3C-SiC, $\mathrm{Pt_{Si}}$, 3C polytype, charge 0, spin 1, about Cs symmetry, nucleus: C with 4 Si at 1.88 to 1.89 Å, 4.78 Å from the atom with the most spin, mean of 4 alike / HSE (remark: the ground state is unsure) / ¹³C isotropic hyperfine parameter a$_{iso}$ 10.0 MHz / b(¹³C) (where A∥ = a + 2b) 1.47 MHz / Voronoi atomic spin population ρ 0.028 electrons / net s-electron spin within the atom's projector augmented-wave sphere 0.003 electrons / N$_{p}$↑ − N$_{p}$↓ in the atom's PAW sphere 0.015 electrons
tetragonal (P42/nmc) HfO2 with Sr on 3.12% of the cation sites, compensating vacancies on 1.56% of the O sites and uncompensated vacancies on 1.56% of the O sites, stress-free, one quasi-random Hf31SrO62 cell / HSE06 on r2SCAN+rVV10 geometries (remark: not checked against measurements; the tetragonal cell is distorted, and is tetragonal only on average) / offset of the highest occupied level from that of the polar Pca2_1 phase, aligned at the anions 0.67 eV / CBO with respect to the polar Pca21 phase, aligned at the anions 0.67 eV